Computed values

- InB3P4 (space group R3m), at 10 GPa: DFT-PBEsol softest optical mode frequency at q = 0 (negative if unstable) 37.87 cm-1